DFT results

compound; system; method; remark; single stable charge state over the full range of E_F in the Si gap [e]
regular Si-Si bond with added H and OH near the interface of Si4O5N2 on Si(001); 1.0 Å into the Si from interface 1; DFT (r2SCAN); "one site in one model; shallow levels aren't counted; a lower structure may be missing"; 0.00